{"compound": "α-Al2O3", "space_group": "R-3c, #167", "system": "Pt dopant on an Al site (Pt(Al)), charge 0, spin 1/2, about C1 symmetry, nucleus: O with 3 Al at 1.80 to 1.92 Å and 1 Pt at 2.14 Å, 2.14 Å from the atom with the most spin", "method": "r2SCAN on HSE06 geometries", "¹⁷O NQCC [MHz]": 2.50, "net unpaired spin inside the atomic Voronoi polyhedron [electrons]": 0.146}
{"compound": "MgO", "system": "F–N defect pair (F(O)–N(O)), charge +1, spin 1/2, about C2 symmetry, nucleus: O with 6 Mg at 2.09 to 2.12 Å, 2.97 Å from the atom with the most spin, mean of 2 alike", "method": "r2SCAN on HSE06 geometries", "¹⁷O NQCC [MHz]": -0.46, "net unpaired spin inside the atomic Voronoi polyhedron [electrons]": 0.030}
{"compound": "rutile GeO2", "space_group": "P4_2/mnm, #136", "system": "Y dopant on a Ge site (Y(Ge)), charge +1, spin 1, about C2v symmetry, nucleus: O with 2 Ge at 1.82 Å and 1 Y at 2.11 Å, 2.88 Å from the atom with the most spin, mean of 2 alike", "method": "DD-PBE0 on HSE06 geometries", "remark": "the sign means little, as η is near 1", "¹⁷O NQCC [MHz]": -5.85}
{"compound": "zircon (ZrSiO4)", "system": "Y–H defect pair (Y(Zr)–H(i)), charge -1, spin 1/2, about C1 symmetry, nucleus: O with 1 Si at 1.61 Å and 2 Zr at 2.20 to 2.22 Å, 2.22 Å from the atom with the most spin", "method": "r2SCAN on HSE06 geometries", "remark": "this charge is never the stable one", "¹⁷O NQCC [MHz]": -2.49, "net unpaired spin inside the atomic Voronoi polyhedron [electrons]": 0.029}
{"compound": "monoclinic HfO2", "system": "N–Ta defect pair (N(O)–Ta(Hf)), charge -1, spin 1/2, on the O site with 4 Hf at a mean 2.20 Å, about C1 symmetry, nucleus: O with 2 Hf at 2.03 to 2.12 Å and 1 Ta at 2.09 Å, 2.09 Å from the atom with the most spin", "method": "DFT-HSE06", "remark": "the sign means little, as η is near 1", "¹⁷O NQCC [MHz]": -1.41, "η": 0.98}
{"compound": "monoclinic ZrO2", "system": "Ga–F defect pair (Ga(Zr)–F(i)), charge -1, spin 1/2, about C1 symmetry, nucleus: O with 1 O at 2.07 Å and 3 Zr at 2.22 to 2.27 Å, part of the defect and with the most spin", "method": "r2SCAN on HSE06 geometries", "remark": "this charge is never the stable one", "¹⁷O NQCC [MHz]": -8.67, "net unpaired spin inside the atomic Voronoi polyhedron [electrons]": 0.596}
{"compound": "HfZrO4", "space_group": "Pc", "system": "Al on Zr's site next to C on O's site, polar orthorhombic phase, Hf and Zr in alternate (001) planes, charge 0, spin 1/2, on the O site with 1 Hf and 2 Zr at a mean 2.11 Å, about C1 symmetry, nucleus: O with 1 Zr at 2.03 Å and 2 Hf at 2.04 to 2.12 Å, 3.07 Å from the atom with the most spin", "method": "DFT-HSE06", "remark": "the sign means little, as η is near 1", "¹⁷O NQCC [MHz]": -0.61, "η": 0.90}
{"compound": "hafnon (HfSiO4)", "system": "Al–H defect pair (Al(Si)–H(i)), charge +1, spin 1/2, about C1 symmetry, nucleus: O with 1 Si at 1.63 Å and 2 Hf at 2.11 to 2.31 Å, 2.83 Å from the atom with the most spin", "method": "r2SCAN on HSE06 geometries", "remark": "the sign means little, as η is near 1", "¹⁷O NQCC [MHz]": 2.62}
{"compound": "α-quartz SiO2", "space_group": "P3_221, #154", "system": "Cd dopant on a Si site (Cd(Si)), charge +2, spin 2, about C2 symmetry, nucleus: O with 1 Si at 1.68 Å and 1 Cd at 2.13 Å, with the most spin, mean of 4 alike", "method": "r2SCAN on HSE06 geometries", "remark": "a lower, rearranged state exists; the ground state is unsure", "¹⁷O NQCC [MHz]": -12.2, "net unpaired spin inside the atomic Voronoi polyhedron [electrons]": 0.800}
{"compound": "bixbyite Y2O3", "system": "Zr–O defect pair (Zr(Y)–O(i)), charge 0, spin 1/2, on the Y site with 6 O at a mean 2.28 Å, about C1 symmetry, nucleus: O with 1 Zr at 2.12 Å, 1 O at 2.17 Å and 3 Y at 2.30 to 2.52 Å, part of the defect and with the most spin", "method": "r2SCAN on HSE06 geometries", "remark": "this charge is never the stable one", "¹⁷O NQCC [MHz]": -9.83, "net unpaired spin inside the atomic Voronoi polyhedron [electrons]": 0.568}
{"compound": "tetragonal SrTiO3", "space_group": "I4/mcm, #140", "system": "Ag dopant on a Ti site (Ag(Ti)), charge 0, spin 1/2, about C1 symmetry, nucleus: O with 1 Ti at 1.85 Å, 1 Ag at 2.11 Å and 2 Sr at 2.58 to 2.64 Å, 2.11 Å from the atom with the most spin", "method": "r2SCAN on HSE06 geometries", "remark": "this charge is never the stable one; some of the distortion may be the host's own", "¹⁷O NQCC [MHz]": -4.22, "net unpaired spin inside the atomic Voronoi polyhedron [electrons]": 0.182}
{"compound": "bixbyite In2O3", "system": "Pd dopant on an In site (Pd(In)), charge 0, spin 1/2, on the In site with 6 O at a mean 2.18 Å, about Ci symmetry, nucleus: O with 1 Pd at 2.06 Å and 3 In at 2.17 to 2.24 Å, 2.06 Å from the atom with the most spin, mean of 2 alike", "method": "r2SCAN on HSE06 geometries", "¹⁷O NQCC [MHz]": -4.33, "net unpaired spin inside the atomic Voronoi polyhedron [electrons]": 0.014}
{"compound": "monoclinic Ga2O3", "system": "N–Ga defect pair (N(O)–Ga(i)), charge +1, spin 1/2, on the O site with 3 Ga at a mean 1.87 Å, about Cs symmetry, nucleus: O with 4 Ga at 1.95 to 2.06 Å, 1.95 Å from the atom with the most spin, mean of 2 alike", "method": "r2SCAN on HSE06 geometries", "remark": "this charge is never the stable one", "¹⁷O NQCC [MHz]": -0.99, "net unpaired spin inside the atomic Voronoi polyhedron [electrons]": 0.071}